{"formula": "tungsten(IV) sulfide (WS2)", "case": "neutral missing sulfur atom in a sheet, 36-atom cell, S-rich", "xc": "PBEsol", "formation energy E_f [eV]": 3.06}
{"formula": "ordered CdS0.75Se0.25", "sg": "P3m1", "case": "neutral copper in an interstitial position, 32-atom cell, from the pure elements", "xc": "PBEsol", "formation energy E_f [eV]": 1.81}
{"formula": "Al3AsSb2", "sg": "Imm2", "case": "neutral missing antimony atom, 30-atom cell, from the pure elements", "xc": "r2SCAN", "remark": "doubtful: it includes the strain energy of another functional's geometry", "formation energy E_f [eV]": 3.70}
{"formula": "ordered Si0.5Ge0.4Sn0.1", "sg": "Imm2", "case": "neutral missing germanium atom (next to 2 Ge and 2 Si), 50-atom cell, from the pure elements", "xc": "r2SCAN+rVV10", "remark": "doubtful: it includes the strain energy of another functional's geometry", "formation energy E_f [eV]": 3.47}
{"formula": "Hf2Sn2S7Te", "sg": "Cm", "case": "neutral tellurium interstitial, 24-atom cell, from the pure elements", "xc": "rSCAN", "remark": "doubtful: it includes the strain energy of another functional's geometry", "formation energy E_f [eV]": 1.56}
{"formula": "diarsenic tritelluride (As2Te3)", "sg": "C2/m", "case": "neutral antisite arsenic on the tellurium sublattice (site 3 of 3), 30-atom cell, Te-rich", "xc": "optB88-vdW", "remark": "doubtful: it includes the strain energy of another functional's geometry", "formation energy E_f [eV]": 0.33}
{"formula": "Pb3Sn2S4Se", "sg": "Cm", "case": "neutral Sn-on-Pb antisite (site 3 of 3), 30-atom cell, from the pure elements", "xc": "PET-MAD-S 1.6 (machine-learned potential)", "formation energy E_f [eV]": 0.52}
{"formula": "ordered Mo0.25W0.75S2", "sg": "Imm2", "case": "neutral missing sulfur atom (site 2 of 4), 24-atom cell, from the pure elements", "xc": "PBE+D3(BJ)", "formation energy E_f [eV]": 3.48}